Calculated properties

(20-21)-oriented Hf₂S surface [P6₃/mmc] | r2SCAN+rVV10 | surface energy 2.1 J/m2
(1-12)-oriented Al₄W₁₁ surface [P-1] | DFT (r2SCAN) | surface energy 2.7 J/m2